Calculated properties

According to r2SCAN+U shifted to the HSE06 gap, Mg₂MnWO₆ in R3 has a direct absorption onset at α = 1 μm⁻¹ of 3.29 eV, a computed excess of the optical onset over the energy gap of 0.05 eV, a direct absorption onset at α = 10 μm⁻¹ of 3.45 eV, an optical absorption coefficient for vertical transitions at a wavelength of 589 nm of 0.00 per μm and an ideal solar cell efficiency η (thickness L = 0.5 μm, direct absorption) of 2.2 %. According to r2SCAN shifted to the HSE06 gap, Li₃BP₂O₈ in P1̄ has a direct absorption onset at α = 1 μm⁻¹ of 8.96 eV, a computed excess of the optical onset over the energy gap of 0.69 eV, a direct absorption onset at α = 10 μm⁻¹ of 9.77 eV, an optical absorption coefficient for vertical transitions at a wavelength of 589 nm of 0.00 per μm and an ideal solar cell efficiency η (thickness L = 0.5 μm, direct absorption) of 0.0 %. According to r2SCAN shifted to the HSE06 gap, SrPr₂Al₂O₇ in I4/mmm (remark: 4f levels left out) has a direct absorption onset at α = 1 μm⁻¹ of 6.10 eV, a computed excess of the optical onset over the energy gap of 1.56 eV, a direct absorption onset at α = 10 μm⁻¹ of 6.63 eV, an optical absorption coefficient for vertical transitions at a wavelength of 589 nm of 0.00 per μm and an ideal solar cell efficiency η (thickness L = 0.5 μm, direct absorption) of 0.0 %. At the r2SCAN+U shifted to the HSE06 gap level, Nd2NiMnO6 in P21/c (remark: 4f levels left out) shows a direct absorption onset at α = 1 μm⁻¹ of 3.36 eV, a computed excess of the optical onset over the energy gap of 0.50 eV, a direct absorption onset at α = 10 μm⁻¹ of 3.40 eV, an optical absorption coefficient for vertical transitions at a wavelength of 589 nm of 0.00 per μm and an ideal solar cell efficiency η (thickness L = 0.5 μm, direct absorption) of 1.6 %. At the r2SCAN shifted to the HSE06 gap level, CuMg₉O₁₀ in C2/m shows a direct absorption onset at α = 1 μm⁻¹ of 4.28 eV, a computed excess of the optical onset over the energy gap of 1.12 eV, a direct absorption onset at α = 10 μm⁻¹ of 5.65 eV, an optical absorption coefficient for vertical transitions at a wavelength of 589 nm of 0.00 per μm and an ideal solar cell efficiency η (thickness L = 0.5 μm, direct absorption) of 0.2 %. According to r2SCAN+U shifted to the HSE06 gap, La2CoSnO6 in P21/c has a direct absorption onset at α = 1 μm⁻¹ of 4.75 eV, a computed excess of the optical onset over the energy gap of 0.44 eV, a direct absorption onset at α = 10 μm⁻¹ of 5.55 eV, an optical absorption coefficient for vertical transitions at a wavelength of 589 nm of 0.00 per μm and an ideal solar cell efficiency η (thickness L = 0.5 μm, direct absorption) of 0.0 %. According to r2SCAN+U+rVV10 shifted to the HSE06 gap, Ti₂VCl₆ in C2/m has a direct absorption onset at α = 1 μm⁻¹ of 2.78 eV, a computed excess of the optical onset over the energy gap of 0.12 eV, a direct absorption onset at α = 10 μm⁻¹ of 2.84 eV, an optical absorption coefficient for vertical transitions at a wavelength of 589 nm of 0.00 per μm and an ideal solar cell efficiency η (thickness L = 0.5 μm, direct absorption) of 5.8 %. According to r2SCAN+U shifted to the HSE06 gap, K3Ba2UO6 in C2/m has a direct absorption onset at α = 1 μm⁻¹ of 3.93 eV, a computed excess of the optical onset over the energy gap of 0.42 eV, a direct absorption onset at α = 10 μm⁻¹ of 5.49 eV, an optical absorption coefficient for vertical transitions at a wavelength of 589 nm of 0.00 per μm and an ideal solar cell efficiency η (thickness L = 0.5 μm, direct absorption) of 0.2 %. According to r2SCAN shifted to the HSE06 gap, niocalite (Ca₇NbSi₄O₁₇F) has a direct absorption onset at α = 1 μm⁻¹ of 5.79 eV, a computed excess of the optical onset over the energy gap of 0.20 eV, a direct absorption onset at α = 10 μm⁻¹ of 6.37 eV, an optical absorption coefficient for vertical transitions at a wavelength of 589 nm of 0.00 per μm and an ideal solar cell efficiency η (thickness L = 0.5 μm, direct absorption) of 0.0 %. At the r2SCAN+rVV10 shifted to the HSE06 gap level, (XeF₂)(N₂O₄) in P1̄ shows a direct absorption onset at α = 1 μm⁻¹ of 4.40 eV, a computed excess of the optical onset over the energy gap of 0.42 eV, a direct absorption onset at α = 10 μm⁻¹ of 4.83 eV, an optical absorption coefficient for vertical transitions at a wavelength of 589 nm of 0.00 per μm and an ideal solar cell efficiency η (thickness L = 0.5 μm, direct absorption) of 0.0 %. According to r2SCAN shifted to the HSE06 gap, LiSiBO₄ in I4̄ has a direct absorption onset at α = 1 μm⁻¹ of 9.12 eV, a computed excess of the optical onset over the energy gap of 0.53 eV, a direct absorption onset at α = 10 μm⁻¹ of 9.78 eV, an optical absorption coefficient for vertical transitions at a wavelength of 589 nm of 0.00 per μm and an ideal solar cell efficiency η (thickness L = 0.5 μm, direct absorption) of 0.0 %. At the r2SCAN shifted to the HSE06 gap level, KPr(SO₄)₂ in P1̄ (remark: 4f levels left out) shows a direct absorption onset at α = 1 μm⁻¹ of 7.56 eV, a computed excess of the optical onset over the energy gap of 0.09 eV, a direct absorption onset at α = 10 μm⁻¹ of 7.80 eV, an optical absorption coefficient for vertical transitions at a wavelength of 589 nm of 0.00 per μm and an ideal solar cell efficiency η (thickness L = 0.5 μm, direct absorption) of 0.0 %. At the r2SCAN+rVV10 shifted to the HSE06 gap level, C3H9BF3P in P21/m shows a direct absorption onset at α = 1 μm⁻¹ of 8.22 eV, a computed excess of the optical onset over the energy gap of 0.46 eV, a direct absorption onset at α = 10 μm⁻¹ of 8.28 eV, an optical absorption coefficient for vertical transitions at a wavelength of 589 nm of 0.00 per μm and an ideal solar cell efficiency η (thickness L = 0.5 μm, direct absorption) of 0.0 %. According to r2SCAN+rVV10 shifted to the HSE06 gap, C₈H₈F₆N₂O₄S₂ in Cc has a direct absorption onset at α = 1 μm⁻¹ of 5.80 eV, a computed excess of the optical onset over the energy gap of 0.00 eV, a direct absorption onset at α = 10 μm⁻¹ of 5.97 eV, an optical absorption coefficient for vertical transitions at a wavelength of 589 nm of 0.00 per μm and an ideal solar cell efficiency η (thickness L = 0.5 μm, direct absorption) of 0.0 %. According to r2SCAN shifted to the HSE06 gap, NaNpO₂(CO₃) in Pmn2₁ has a direct absorption onset at α = 1 μm⁻¹ of 4.09 eV, a computed excess of the optical onset over the energy gap of 0.11 eV, a direct absorption onset at α = 10 μm⁻¹ of 7.11 eV, an optical absorption coefficient for vertical transitions at a wavelength of 589 nm of 0.00 per μm and an ideal solar cell efficiency η (thickness L = 0.5 μm, direct absorption) of 0.0 %. At the r2SCAN+rVV10 shifted to the HSE06 gap level, BiNbF10 in P-1 shows a direct absorption onset at α = 1 μm⁻¹ of 5.02 eV, a computed excess of the optical onset over the energy gap of 0.08 eV, a direct absorption onset at α = 10 μm⁻¹ of 5.33 eV, an optical absorption coefficient for vertical transitions at a wavelength of 589 nm of 0.00 per μm and an ideal solar cell efficiency η (thickness L = 0.5 μm, direct absorption) of 0.0 %.